DFT results

- ordered K0.5Na2.5Sb (P3m1, #156): PET-OMAD-S (machine-learned potential) volume 30.9 Å³ per atom